Calculated properties

## ordered Ba$_{2.5}$Sr$_{0.5}$BPO$_{3}$ [P-6m2, No. 187]
MACE-MPA-0 (machine-learned potential) results
bulk modulus: 46 GPa